Calculated properties

crystal & symmetry & case & method & remark & result \\
\hline
regular Ga–O bond near the a-SiO$_{2}$/β-Ga$_{2}$O$_{3}$($\bar{2}$01) interface & - & 0.0 Å into the β-Ga2O3 from interface 1, total charge 0, reaction: Ga-O + HCl → Ga-Cl + H-O & RPBE & one path at one site in one model; the bonds that change differ from those named; not checked against measurements & energy of the reaction-path starting point relative to the neutral site and HCl at infinite separation 1.38 eV; apparent activation energy relative to the separated neutral site and gas-phase HCl 2.83 eV; formation energy of the final state from the neutral site and gas-phase HCl 1.19 eV \\
the gas-phase dissociation Pt(OH)(hfac)⁻ → Pt(hfac) + OH⁻ & - & hfac: hexafluoroacetylacetonato & ωB97M-V//ωB97X-D3(BJ) & not checked against measurements & ΔE of dissociation at 0 K 4.27 eV \\
amorphous InGaO_x (In/Ga = 1/2) & - & O atom (bonded to 1 In and 2 Ga; 2.81 Å from the defect) at interstitial H (charge -1; as a hydroxyl; nearest metals In at 2.5 Å, In at 2.5 Å, Ga at 2.5 Å, Ga at 2.6 Å and In at 2.6 Å) & LAK on r2SCAN geometries & such values missed their lab check; a learned potential made the glass; metals trap two of the electrons, and in HSE06 such forms are almost never as stable as charge +1 & ¹⁷O QCC (C_Q) 4.34 MHz \\
single Cl atom adsorbed on Ta(100) & - & - & r2SCAN+rVV10 & not checked against measurements & adatom adsorption energy, E$_{ads}$ = E(slab+atom) − E(slab) − E(atom) -4.864 eV \\
amorphous 2:3:1 indium-gallium-zinc oxide & - & O atom (bonded to 3 Ga; 3.09 Å from the defect) at an O vacancy with one H 2.1 Å away (charge -1; as H on metal; the missing O was bonded to 1 In and 2 Ga; the metals nearest to the vacant site are Ga at 1.6 Å, Ga at 1.6 Å, In at 2.3 Å, Ga at 3.5 Å and Ga at 3.8 Å) & HSE06 on r2SCAN geometries & such values missed their lab check; a learned potential made the glass; metals trap two of the electrons, and in HSE06 such forms are almost never as stable as charge +1 & ¹⁷O QCC (C_Q) 5.73 MHz \\
amorphous 2:1:1 indium-gallium-zinc oxide & - & O atom (neighbours In at 2.04 Å (which has 4 O), Zn at 2.07 Å (4 O), In at 2.10 Å (6 O), In at 2.11 Å (6 O)), defect-free, quenched sample 7, 1 eV broadening, energy scale calibrated to ZnO's measured peak & r2SCAN with half a core hole & such values missed their lab check; a learned potential made the glass & O K-edge XANES onset energy at σ = 0.25 Mb 531.56 eV; spectral centroid E$_{c}$ of the oxygen K-edge absorption in the range 528 to 548 eV 538.84 eV; X-ray absorption peak energy E$_{p}$ (O K edge, 1st of 3 peaks) 533.1 eV; energy of the 2nd of 3 peaks in the O K-edge XANES 536.6 eV; hν at O K-edge XAS peak 3 of 3 546.6 eV \\
bare Al(111) surface & - & band of the rock of CH3 bonded to C (4 modes per cell) at the reacting site after the step Ru(dmbd)(CO)3 → Ru(dmbd)(CO)2* + CO* (dmbd = 2,3-dimethylbutadiene), 1.1 nm² cell & r2SCAN+rVV10 & such values missed their lab check in r2SCAN+rVV10; the product may have lower forms & harmonic wavenumber of the lowest mode in the band 996 1/cm; harmonic frequency ω of the band's highest-frequency mode 1041 1/cm \\
a free-standing (11-20) film of 10 cation layers cut from wurtzite (P63mc) GaN & - & with 3 H2O taken up on each face per 29 Å² cell & one-shot HSE06 on r2SCAN+rVV10 orbitals and geometries & not checked against measurements; sensitive to the arrangement of H & ionisation energy change ΔIE from the bare film (bulk band-edge reference, two-face average) -0.39 eV \\
pristine Ni(111) & - & ordered monolayer of the alcohol C10H5F17O (R-OH → RO* + ½ H2, R = 1H,1H,2H,2H-perfluorodecyl), 2.4 molecules per nm², 1 per cell & rev-vdW-DF2 & - & gauche defect count of the molecular tails 0 per cell; mean number of adsorbate–substrate bonds 3 per molecule; mean bonding distance between oxygen in the molecule and nickel in the surface 1.96 Å \\
layered hexagonal (held flat) AlN with Mg on 25% of the cation sites and Zr on 25% of the cation sites, with the dopants confined to every second basal plane & - & stress-free, Al24Mg12Zr12N48 cell & LDA & not checked against measurements & ΔE vs. wurtzite (B4) 36.4 meV per formula unit \\
Mo-site Zr next to a S-site O in an unsupported 2H-MoS$_{2}$ monolayer & - & - & HSE06 & such sites, shapes and spins missed their lab check & Bader partial charge on the O atom, cell charge -2 -1.15 e \\
hydroxylated β-Ga$_{2}$O$_{3}$(010) at a terminal OH coverage of 5.8 nm⁻² and a bridging OH coverage of 5.8 nm⁻² & - & surface O atom (bonded to 2 Ga, and to Zr of the adsorbate; 1.7 Å below the adsorbate-free surface's top heavy atom) beside the adsorbed product of the step O-H* + ZrCl4 → O-ZrCl3* + HCl, coverage 0.73 per nm² & r2SCAN+rVV10 & the product may have lower forms & distance from O to its nearest bonded Ga neighbour 1.85 Å; longest O-Ga bond distance 1.94 Å; surface–adsorbate O–Zr bond length 2.06 Å \\
CH$_{3}$CCH* dissociation to CH$_{3}$CC* + H* at the (110) surface of tungsten & - & - & harmonic transition-state theory on optB88-vdW//rev-vdW-DF2 & the same calculation in rev-vdW-DF2 missed its lab check on barriers & log₁₀ of the forward rate constant k$_{f}$ (s⁻¹) at 200 °C 2.6; log₁₀ of the forward rate constant k$_{f}$ (s⁻¹) at 300 °C 4.5; log₁₀ of the forward rate constant k$_{f}$ (s⁻¹) at 400 °C 5.9; log10 of the reverse reaction rate per site in s⁻¹ at unit coverages and 300 °C 3.7; log10 of the reaction probability per incident gas molecule at 300 °C 0.0 \\
aqueous-phase reaction of HF$_{2}$⁻ with Ge(GeH$_{3}$)(OH)$_{2}$-GeH$_{3}$ (Ge cluster model) that breaks the Ge-Ge bond & - & 4 further explicit waters, etchant at 1 mol/L, associative path & PBE0-D3(BJ)/SMD//B3LYP-D4 & this method missed its lab check & product-complex free energy at 25 °C, referenced to the free reactants 21.7 kJ/mol \\
the reaction Si2H6* → SiH3SiH2* + H* on Si-terminated IrSi(011) (axes b < a < c) precovered with 4.4 PF3 per nm² & - & 1.57 nm² cell & rev-vdW-DF2 & this method missed its lab check on clean surfaces' barriers; the saddle has no imaginary mode on a rigid slab; it binds differently on the clean surface & ΔE$_{TS}$ relative to the clean surface (gas-phase reference for both) 0.03 eV \\
wurtzite aluminum nitride & P6$_{3}$mc, #186 & hydrogen interstitial neighboring magnesium at the aluminum position, net spin 1 μB at charge -1 and 0 μB at charge -2 & HISS & one charge is never the lowest (negative U); the pair isn't bound at some charges; such values missed their lab check & PL FWHM (0 K, electron capture, initial charge -1) 0.85 eV; 0 K emission peak width (FWHM) for capture of a VBM hole by the -2 charge state 0.69 eV \\
amorphous SiO$_{2}$ surface with 4.1 OH groups per nm² & - & loss peak (mostly the antisymmetric deformation of CH3 bonded to N) in the infrared difference spectrum (after less before, reacting groups only, field normal to the surface, 20 cm-1 line width) of the step O-H* + (O)2Hf(C5H5)(NMe2)* → (O)3Hf(C5H5)* + HNMe2 (earlier: HfCp(NMe2)3 binds at O-H and loses NMe2 as HNMe2, then the grafted group loses NMe2 as HNMe2 to another O-H), 1.5 nm² cell & r2SCAN+rVV10 & such values missed their lab check in r2SCAN+rVV10; one small patch, and a learned potential made the glass; the product may have lower forms & harmonic normal-mode frequency 1473 1/cm \\
amorphous phase of SnO$_{2}$ & - & one triplet O2 molecule, at one cell's lowest site, centred 2.67 Å from the nearest atom of the undisturbed glass, closest contact O to O 2.63 Å & r2SCAN on r2SCAN+rVV10 geometries & not checked against measurements; a learned potential made the glass; the search can miss sites where the gas takes an electron or reacts & insertion energy (from the gas phase, negative when bound) 0.15 eV \\
defect complex of N_O and H near the interface of amorphous Al$_{2}$O$_{3}$ on amorphous InGaZnO$_{4}$ & - & 2.5 Å into the amorphous InGaZnO4 from interface 1 & TASK & one site in one model; a metastable level in HSE06; the glass itself may hold the carrier; the passivant doesn't stay bonded at the defect; includes a wider rearrangement of the stack; an unsure charge correction; the same calculation in HSE06 missed its lab check & +5/+4 CTL referenced to the VBM of amorphous InGaZnO$_{4}$ 2.05 eV \\
(110) surface of CuCl & - & ligand transfer Cl* + Htfac → tfac* + HCl (tfac = trifluoroacetylacetonate), which hands tfac to a top Cu atom (originally bonded to 3 Cl), 1.60 nm² cell & rev-vdW-DF2//r2SCAN+rVV10 & r2SCAN+rVV10 missed its lab check on barriers; includes a rearrangement after desorption; no saddle was found; the whole slab distorted, so it may not be the real surface & overall activation barrier including product desorption (maximum energy increase from any state to a subsequent one) 1.89 eV \\
reaction H2* → 2 H* on Ni-terminated δ-Ni2Si(100) (axes b < a < c) precovered with 5.7 SiCl per nm² & - & 1.05 nm² cell & harmonic transition-state theory on rev-vdW-DF2 & this method missed its lab check on clean surfaces' barriers & log₁₀ of the forward rate constant k$_{f}$ (s⁻¹) at 200 °C 11.8; log₁₀ of the forward rate constant k$_{f}$ (s⁻¹) at 300 °C 12.0; log₁₀ of the forward rate constant k$_{f}$ (s⁻¹) at 400 °C 12.2; log10 of the reverse reaction rate per site in s⁻¹ at unit coverages and 300 °C 10.5; decadic logarithm of the reactive sticking coefficient at 300 °C in the absence of blocking by the layer -0.5 \\
gaseous MoCl2(PMe3) & - & name: dichloro(trimethylphosphine)molybdenum & binary-encounter-Bethe (BEB) theory on G0W0 levels//ωB97X-D3(BJ) & not checked against measurements & peak total electron-impact ionisation cross-section 27.2 Å²; electron impact energy at maximum σ$_{ion}$ 66 eV \\
HfB2 & P6/mmm & Bi migration by the vacancy mechanism, on Hf's site, paired with a vacancy of Hf & r2SCAN & not checked against measurements; may not be converged with the cell's size & impurity–vacancy binding energy (positive if attractive) 0.51 eV \\
fluorinated monoclinic-HfO$_{2}$(001) slab with 7.6 bridging F atoms/nm² & - & recoil ejection of Hf from the surface, kick 50° from the outward normal at a random open azimuth to the Hf atom, which has 4 Hf-O and 2 Hf-F bonds to the surface and lies 1.13 Å below the highest atom, 1.06 nm² cell at 0 K & RPBE on r2SCAN geometries & not checked against measurements & ΔE for removal of neutral Hf to infinity (all atoms frozen) 22.88 eV \\